First-principles data

* bare Ru(0001), reaction TiCl4 → TiCl3* + Cl* at a full inhibitor layer of aniline (bound by aniline → C6H6N* + ½ H2; 1.9 per nm²), 1.57 nm² cell: r²SCAN+rVV10 reacting Ti-Cl distance at the transition state 2.86 angstrom, reacting Cl-Ru distance at the transition state 2.46 angstrom